Calculated properties

At the SevenNet-0 (machine-learned potential) level, Nb2SC (Imm2) shows a lowest q = 0 optical phonon frequency ν$_{opt}$ (minus sign if imaginary) of 86.34 cm^-1.

According to GGA-PBEsol, ScCu3Se3 (R-3) (+3% biaxial strain in the (0001) plane) has a hole effective mass m$_h$* harmonically averaged over directions of 0.262 m_0, an E(ε) − E(0) of 13.07 meV per atom and an average in-plane stress (tensile positive) of 3.816 GPa.

According to r²SCAN, ZrTi$_2$N$_3$ (zirconium titanium nitride) (Immm, No. 71) has a density of states N(E) averaged over approximately E$_F$ ± 0.2 eV of 0.413 states/eV per atom.

According to r²SCAN, paraelectric CsH$_2$PO$_4$ ([001] axis strained by -4.5%, remaining dimensions unchanged) has a calculated VBM–CBM gap of 6.19 eV.

According to LDA, SiZr3O8 (R-3m) (remark: doubtful: it includes the strain energy of another functional's geometry) has a formation energy from the elements of -3.55 eV atom⁻¹.

At the GGA-PBE level, PbSnSTe (Pmm2, No. 25) (remark: doubtful: it includes the strain energy of another functional's geometry) shows a formation energy from the elements of -0.32 eV atom⁻¹.

At the GGA-PBE level, ordered Al$_{0.5}$Ga$_{0.5}$N (P3m1, No. 156) (-0.5% [1$\bar{1}$00] uniaxial strain) shows a total (electronic + ionic) dielectric constant of 9.7.

According to GGA-PBE, Ag$_3$ClBr$_2$ (P$\bar{6}$m2, No. 187) has an electron effective mass of 0.19 m_0.